Computed values

Q: What does r²SCAN+rVV10 give for the reaction HfCp(NMe2)3 → Hf(NMe2)3* + C5H5* (HfCp(NMe2)3 = (cyclopentadienyl)tris(dimethylamido)hafnium) on clean (110)-oriented NiAl surface (simulation cell cross-section 0.92 nm²) (remark: this method missed its lab check on barriers; a lower path may exist; crowded by its periodic images)?
A: The energy barrier with respect to the adsorbed state is 2.02 eV and the apparent barrier (transition state vs. separated reactants) is 0.56 eV.

Q: What does r²SCAN+rVV10 give for the reaction N-H* + Ni(dmap)2 → N-Ni(dmap)* + Hdmap (Ni(dmap)2 = bis(1-dimethylamino-2-propoxo)nickel) on amorphous Si3N4 with surface densities of 4.3 NH2 and 4.3 NH per nm² (simulation cell cross-section 2.33 nm²) (remark: this method missed its lab check on barriers; a lower, reacted state exists; a structure isn't fully relaxed; its edge-sharing tetrahedra may be unusually reactive; its electronic state is in doubt; one patch of a glass that a learned potential made; the slab has a lower form)?
A: The energy barrier with respect to the adsorbed state is 1.19 eV.

Task: estimate the HSE06-D3(BJ)//r²SCAN+rVV10 result for the reaction O-H* + MoO2Cl2 → O-MoOCl2(OH)* on Si0.5Ge0.5(100), with OH on each dimer's Si and H on its Ge, on alternate sides of the row (1.22 nm² cell) (remark: r2SCAN+rVV10 missed its lab check on barriers; a lower, reacted state exists; its electronic state is in doubt; one random arrangement of the alloy).
Answer: energy barrier with respect to the adsorbed state 1.22 eV

Q: What does rev-vdW-DF2//r²SCAN+rVV10 give for the reaction MoOF3* + H2 → MoHF3(OH)* on amorphous HfO2 with 6.7 OH per nm², carrying the product of O-H* + MoOF4 → O-MoOF3* + HF (1.19 nm² cell) (remark: not checked against measurements; one patch of a glass that a learned potential made; the precursor's own reaction is doubtful)?
A: The energy barrier with respect to the adsorbed state is 1.91 eV, the apparent barrier (transition state vs. separated reactants) is 1.83 eV and the ΔE, separated reactants → adsorbed products is 0.73 eV.